Calculated properties

Zn2P2Se6 in R-3 by HSE06 -> E$_{form}$ -0.40 eV per atom
cubic Ni$_{9}$Al$_{4}$Si$_{12}$ in F$\bar{4}$3m, cubic by r2SCAN -> E$_{form}$ -0.45 eV per atom
Ba13Au14Bi14 in R-3m by r2SCAN -> E$_{form}$ -0.88 eV per atom
tetragonal Li$_{5}$Ti$_{7}$Os$_{6}$ in P4/mmm, tetragonal by r2SCAN+rVV10 -> E$_{form}$ -0.46 eV per atom